Computed values

When GaHf3C in #63 is calculated with r2SCAN, the ħω_p (intraband, unscreened) is 4.24 eV, the minimum unscreened ħω_p over polarizations is 2.89 eV, the lowest volume plasmon energy E_p is 18.58 eV, the solar energy absorption of an opaque layer is 50 %, the visible light transmission (VLT) through a 10 nm film is 29 % and the width of the hyperbolic frequency range is 0.00 eV. We ran r2SCAN on Au2RhY in #123 and found that its ħω_p (intraband, unscreened) is 3.51 eV, its minimum unscreened ħω_p over polarizations is 3.03 eV, its lowest volume plasmon energy E_p is 11.56 eV, its −ε_1/ε_2 at 633 nm is 0.10, its solar energy absorption of an opaque layer is 42 % and its visible light transmission (VLT) through a 10 nm film is 18 %. When Sc3C2 in #167 is calculated with r2SCAN, the ħω_p (intraband, unscreened) is 2.30 eV, the minimum unscreened ħω_p over polarizations is 1.63 eV, the lowest volume plasmon energy E_p is 11.48 eV, the solar energy absorption of an opaque layer is 60 %, the visible light transmission (VLT) through a 10 nm film is 38 % and the width of the hyperbolic frequency range is 0.14 eV. We ran r2SCAN on PdFeY2C in #123 and found that its ħω_p (intraband, unscreened) is 3.40 eV, its minimum unscreened ħω_p over polarizations is 3.11 eV, its lowest volume plasmon energy E_p is 7.33 eV, its solar energy absorption of an opaque layer is 49 %, its visible light transmission (VLT) through a 10 nm film is 31 % and its width of the hyperbolic frequency range is 0.00 eV. When SnZnPd4Sc2 in #166 is calculated with r2SCAN, the ħω_p (intraband, unscreened) is 4.37 eV, the minimum unscreened ħω_p over polarizations is 3.63 eV, the lowest volume plasmon energy E_p is 12.63 eV, the −ε_1/ε_2 at 633 nm is 0.64, the solar energy absorption of an opaque layer is 41 % and the visible light transmission (VLT) through a 10 nm film is 52 %. We ran r2SCAN on InAu2AgMg2Y3 in #38 and found that its ħω_p (intraband, unscreened) is 3.73 eV, its minimum unscreened ħω_p over polarizations is 2.82 eV, its lowest volume plasmon energy E_p is 12.09 eV, its −ε_1/ε_2 at 633 nm is 0.28, its solar energy absorption of an opaque layer is 39 % and its visible light transmission (VLT) through a 10 nm film is 26 %. When Ga5Zn2Sc5 in #71 is calculated with r2SCAN, the ħω_p (intraband, unscreened) is 2.26 eV, the minimum unscreened ħω_p over polarizations is 2.16 eV, the lowest volume plasmon energy E_p is 14.24 eV, the solar energy absorption of an opaque layer is 44 %, the visible light transmission (VLT) through a 10 nm film is 22 % and the width of the hyperbolic frequency range is 0.00 eV. When AlZr6N4 in Cmcm is calculated with r2SCAN, the ħω_p (intraband, unscreened) is 3.04 eV, the minimum unscreened ħω_p over polarizations is 2.31 eV, the lowest volume plasmon energy E_p is 15.54 eV, the −ε_1/ε_2 at 633 nm is 0.24, the solar energy absorption of an opaque layer is 43 % and the visible light transmission (VLT) through a 10 nm film is 30 %. We ran r2SCAN on NiErB4 in #139 and found that its ħω_p (intraband, unscreened) is 2.83 eV, its lowest volume plasmon energy E_p is 19.96 eV, its solar energy absorption of an opaque layer is 49 %, its visible light transmission (VLT) through a 10 nm film is 29 %, its width of the hyperbolic frequency range is 0.00 eV and its mean ε2 over 800–2500 nm (interband only, no Drude term) is 29. When SnRu4Ta3 in #47 is calculated with r2SCAN, the ħω_p (intraband, unscreened) is 4.38 eV, the minimum unscreened ħω_p over polarizations is 2.33 eV, the lowest volume plasmon energy E_p is 23.21 eV, the solar energy absorption of an opaque layer is 45 %, the visible light transmission (VLT) through a 10 nm film is 14 % and the width of the hyperbolic frequency range is 0.36 eV. When CaLa4Zn5 in P4/mmm is calculated with r2SCAN, the ħω_p (intraband, unscreened) is 3.69 eV, the minimum unscreened ħω_p over polarizations is 3.24 eV, the lowest volume plasmon energy E_p is 11.65 eV, the −ε_1/ε_2 at 633 nm is 0.29, the solar energy absorption of an opaque layer is 36 % and the visible light transmission (VLT) through a 10 nm film is 23 %. When Sr2Au4Ge3As in P-4m2 is calculated with r2SCAN, the ħω_p (intraband, unscreened) is 4.24 eV, the minimum unscreened ħω_p over polarizations is 3.07 eV, the lowest volume plasmon energy E_p is 12.54 eV, the −ε_1/ε_2 at 633 nm is 0.37, the solar energy absorption of an opaque layer is 39 % and the visible light transmission (VLT) through a 10 nm film is 36 %. We ran r2SCAN on VZrSi in #129 and found that its ħω_p (intraband, unscreened) is 3.42 eV, its minimum unscreened ħω_p over polarizations is 2.36 eV, its lowest volume plasmon energy E_p is 18.59 eV, its solar energy absorption of an opaque layer is 43 %, its visible light transmission (VLT) through a 10 nm film is 21 % and its width of the hyperbolic frequency range is 0.00 eV. We ran r2SCAN on PtPd6Ta2 in #12 and found that its ħω_p (intraband, unscreened) is 3.41 eV, its minimum unscreened ħω_p over polarizations is 2.94 eV, its lowest volume plasmon energy E_p is 9.61 eV, its solar energy absorption of an opaque layer is 41 %, its visible light transmission (VLT) through a 10 nm film is 18 % and its width of the hyperbolic frequency range is 0.00 eV. We ran r2SCAN+rVV10 on Sn2AgGeAs4 in #121 and found that its ħω_p (intraband, unscreened) is 3.33 eV, its minimum unscreened ħω_p over polarizations is 2.88 eV, its lowest volume plasmon energy E_p is 1.09 eV, its width Δ(ħω) of the transparency band above the plasmon is 0.00 eV, its solar energy absorption of an opaque layer is 61 % and its visible light transmission (VLT) through a 10 nm film is 33 %. We ran r2SCAN on MoPdP2 in P63/mmc and found that its ħω_p (intraband, unscreened) is 3.16 eV, its minimum unscreened ħω_p over polarizations is 2.98 eV, its lowest volume plasmon energy E_p is 20.57 eV, its solar energy absorption of an opaque layer is 50 %, its visible light transmission (VLT) through a 10 nm film is 22 % and its width of the hyperbolic frequency range is 0.00 eV. When AgSeS in #10 is calculated with r2SCAN, the ħω_p (intraband, unscreened) is 4.54 eV, the minimum unscreened ħω_p over polarizations is 4.09 eV, the lowest volume plasmon energy E_p is 1.94 eV, the width Δ(ħω) of the transparency band above the plasmon is 0.00 eV, the solar energy absorption of an opaque layer is 51 % and the visible light transmission (VLT) through a 10 nm film is 81 %. We ran r2SCAN on ZrPt7Ge2 in I4/mmm and found that its ħω_p (intraband, unscreened) is 4.23 eV, its minimum unscreened ħω_p over polarizations is 3.83 eV, its lowest volume plasmon energy E_p is 20.94 eV, its solar energy absorption of an opaque layer is 44 %, its visible light transmission (VLT) through a 10 nm film is 13 % and its width of the hyperbolic frequency range is 0.00 eV. When Rh3Sc2Si in #166 is calculated with r2SCAN, the ħω_p (intraband, unscreened) is 4.33 eV, the minimum unscreened ħω_p over polarizations is 3.15 eV, the lowest volume plasmon energy E_p is 11.10 eV, the −ε_1/ε_2 at 633 nm is 0.01, the solar energy absorption of an opaque layer is 38 % and the visible light transmission (VLT) through a 10 nm film is 16 %. We ran r2SCAN on Pt4Pd5 in #139 and found that its ħω_p (intraband, unscreened) is 7.98 eV, its minimum unscreened ħω_p over polarizations is 7.73 eV, its lowest volume plasmon energy E_p is 22.32 eV, its −ε_1/ε_2 at 633 nm is 1.4, its solar energy absorption of an opaque layer is 18 % and its visible light transmission (VLT) through a 10 nm film is 22 %. When Sn3NiLa2 in #25 is calculated with r2SCAN, the ħω_p (intraband, unscreened) is 2.09 eV, the lowest volume plasmon energy E_p is 12.88 eV, the solar energy absorption of an opaque layer is 48 %, the visible light transmission (VLT) through a 10 nm film is 30 %, the width of the hyperbolic frequency range is 0.00 eV and the mean ε2 over 800–2500 nm (interband only, no Drude term) is 34. When LaZn2Ga in P63/mmc is calculated with r2SCAN, the ħω_p (intraband, unscreened) is 3.57 eV, the minimum unscreened ħω_p over polarizations is 3.45 eV, the lowest volume plasmon energy E_p is 12.72 eV, the −ε_1/ε_2 at 633 nm is 0.36, the solar energy absorption of an opaque layer is 38 % and the visible light transmission (VLT) through a 10 nm film is 20 %. We ran r2SCAN on La4RuRh2 in C2/m and found that its ħω_p (intraband, unscreened) is 2.70 eV, its minimum unscreened ħω_p over polarizations is 2.20 eV, its lowest volume plasmon energy E_p is 11.37 eV, its solar energy absorption of an opaque layer is 45 %, its visible light transmission (VLT) through a 10 nm film is 20 % and its width of the hyperbolic frequency range is 0.00 eV. When Au3CaSb2 in #71 is calculated with r2SCAN, the ħω_p (intraband, unscreened) is 3.37 eV, the minimum unscreened ħω_p over polarizations is 2.65 eV, the lowest volume plasmon energy E_p is 11.77 eV, the −ε_1/ε_2 at 633 nm is 0.26, the solar energy absorption of an opaque layer is 39 % and the visible light transmission (VLT) through a 10 nm film is 20 %.